First-principles data

Q: What does hybrid DFT (HSE06) give for neutral hydrogen in an interstitial position (Hᵢ) in CrCo₂Zn₂ (I4/mmm) (supercell size: 25 atoms, reference: pure elements) (remark: doubtful: it includes the strain energy of another functional's geometry)?
A: The E_form is 0.06 eV.

Q: What does SCAN+rVV10 give for a neutral sodium-on-thallium antisite defect (Na_Tl) in Na₂LiTlCl₆ (R3) (supercell size: 40 atoms, reference: pure elements) (remark: doubtful: it includes the strain energy of another functional's geometry)?
A: The E_form is 1.07 eV.

Q: What does hybrid DFT (HSE06) give for a neutral native silver interstitial (Agᵢ) in NaAg₂SbBr₆ (R3) (supercell size: 30 atoms, reference: pure elements) (remark: doubtful: it includes the strain energy of another functional's geometry)?
A: The E_form is 1.75 eV.

Task: estimate the vdW-DF-cx result for a neutral magnesium-site vacancy (V_Mg) (next to 1 Bi, 1 In and 10 Mg) in Mg₁₄InBi (P6̄m2) (supercell size: 48 atoms, reference: pure elements) (remark: doubtful: it includes the strain energy of another functional's geometry).
Answer: E_form 0.59 eV

Q: What does DFT (PBEsol) give for a neutral aluminum-site vacancy (V_Al) (site 8 of 9) in Pt₄NiCuAl₉ (Cm) (supercell size: 45 atoms, reference: pure elements) (remark: doubtful)?
A: The E_form is 2.11 eV.

Task: estimate the r2SCAN+D4 result for a neutral rubidium-site vacancy (V_Rb) in RbKAuSb (P2₁/m) (supercell size: 32 atoms, reference: pure elements).
Answer: E_form 1.58 eV

Q: What does optB86b-vdW give for neutral helium in an interstitial position (Heᵢ) in SrPtWO₆ (P312) (supercell size: 27 atoms, reference: pure elements) (remark: doubtful: it includes the strain energy of another functional's geometry)?
A: The E_form is 0.47 eV.

Task: estimate the DFT (PBEsol) result for a neutral O vacancy (site 3 of 4) in Ba2Ti5O9 (P4/mmm) (32-atom cell, from the pure elements).
Answer: E_form 5.32 eV